Simulation summary

Q: What does HSE06 give for Bi(Ti) in tetragonal barium metatitanate [#99] (remark: the perfect host is probably unstable at 0 K)?
A: The shortest Bi–O bond length, q = +1 is 2.05 angstrom, the distance of the Bi atom from the lattice site, charge +1 is 0.14 angstrom, the shortest Bi–O bond length, q = -1 is 2.22 angstrom and the distance of the Bi atom from the lattice site, charge -1 is 0.07 angstrom.